When orthorhombic SmPd₂Si (Pnma, orthorhombic) is calculated with r2SCAN, the nearest neighbours (Pd–Si) is 2.50 Å and the nearest neighbours (Sm–Pd) is 2.98 Å.
When orthorhombic CaCuN (Cmcm, orthorhombic) is calculated with r2SCAN, the nearest neighbours (Cu–N) is 1.88 Å and the nearest neighbours (Ca–N) is 2.41 Å.
We ran r2SCAN on orthorhombic potassium lead hexanitrocuprate(II) (Fmmm, orthorhombic) and found that its nearest neighbours (N–O) is 1.24 Å, its nearest neighbours (Cu–N) is 2.03 Å, its nearest neighbours (Pb–O) is 2.75 Å and its nearest neighbours (K–O) is 3.05 Å.
When double perovskite Ba₂YSbO₆ (Fm-3m, cubic) is calculated with r2SCAN, the nearest neighbours (Sb–O) is 1.99 Å, the nearest neighbours (Y–O) is 2.23 Å and the nearest neighbours (Ba–O) is 2.98 Å.